{"formula": "hcp Cu", "experiment": "Cu (Fm-3m): longitudinal speed of sound 4.76 km/s (298 K, annealed); Cu (phase not stated): Poisson's ratio 0.35 (rolled, annealed)", "xc": "PBEsol", "remark": "doubtful: two programs disagree under PBEsol", "elastic modulus C11 [GPa]": 247.1, "ν (Hill average)": 0.343, "aggregate compressional wave velocity VP [km/s]": 5.096}
{"formula": "YCo₂NiB", "sg": "No. 123", "xc": "HISS", "remark": "doubtful: a missing or small moment may come from starting with too little spin, or none", "elastic modulus C33 [GPa]": 379.4, "elastic modulus C44 [GPa]": 51.68}
{"formula": "Mo₄Se₃", "sg": "No. 166", "xc": "rVV10", "DOS within ~0.2 eV of EF [states/eV per atom]": 0.592}
{"formula": "BaSrMgB₂S₆", "sg": "No. 8", "case": "(100) biaxial strain, ε = +1%", "xc": "HSE06", "computed minimum vertical band gap [eV]": 2.712}
{"formula": "Pd2CuAu", "sg": "P4/mmm", "xc": "PBEsol", "incompressibility [GPa]": 189}
{"formula": "GeSiC", "sg": "No. 156", "case": "-1% [0001] uniaxial strain", "xc": "r2SCAN", "DOS within ~0.2 eV of EF [states/eV per atom]": 0.170, "energy difference ΔE with respect to the unstrained lattice [meV/atom]": 1.389, "longitudinal stress in uniaxial tension (+) or compression (−) [GPa]": -2.823}
{"formula": "HfSn3S7Se", "sg": "R3m", "xc": "HSE06", "computed electronic band gap [eV]": 1.5}
{"formula": "wurtzite AlN", "experiment": "thermal conductivity 285 W/(m K) (300 K), thermal conductivity 170 W/(m K) (packaging material), thermal conductivity 170 W/(m K) (packaging ceramic)", "xc": "r2SCAN", "average κL at 300 K [W/mK]": 332.8, "300 K lattice thermal conductivity (LTC) transverse to the c axis [W/mK]": 344.8, "lattice thermal conductivity κL along c at 300 K [W/mK]": 308.9, "Tr(κL)/3 at 300 K with zero isotopic mass variance [W/mK]": 333.2}